Calculated properties

MgO (Fm-3m); r²SCAN; D_calc: 3.60 g/cm3; formation energy ΔEcp relative to the most competing phases: -1570 meV/atom; E_coh per atom: 5.25 eV atom⁻¹; vs measured: density = 3.6 g/cm³ (periclase, specific gravity), cohesive energy = 5.1879 eV per atom (cubic, 0 K)
Ca6Sb2Te3 (No. 12); r2SCAN+rVV10; modulus of rigidity: 18 GPa; elastic modulus (E): 45 GPa
Tl2Ni3Fe3Te6 (No. 1); r²SCAN; maximum on-site magnetic moment: 3.06 Bohr magnetons; saturation magnetic polarisation Js: 0.00 T; absolute spin polarisation at the Fermi level: 0.00 %; ferromagnetic stabilization energy relative to the lowest competing magnetic order: -46.8 meV per magnetic atom
Ca3TeO6 (calcium orthotellurate) (No. 206), non-spin-polarized; r2SCAN+rVV10; enthalpy of formation: -2.6 eV atom⁻¹